First-principles data

Ti$_4$N in Cmmm, orthorhombic, (010) surface plane by r2SCAN -> electron work function 3.87 eV
Mg3ZnSe4 in P-43m, temperature: 300, grain: 1 by r2SCAN -> lattice thermal conductivity along the c axis at 300 K (BTE, r2SCAN) 16.21 W/mK